Calculated properties

Calculations on the band of the O-H stretch of weakly hydrogen-bonded OH bonded to Si (2 modes per cell) at the reacting site before the step O-H* + O-HfCl3* → (O)2HfCl2* + HCl (earlier: HfCl4 binds at O-H and loses Cl as HCl) on amorphous SiO₂ slab bearing 4.1 OH per square nanometer of surface (A_cell = 1.5 nm²) with DFT-PBEsol (remark: not checked against measurements; one small patch, and a learned potential made the glass; rough, from few k-points) yield a sum of the two in-plane components of the infrared intensity per cell of 660 km/mol.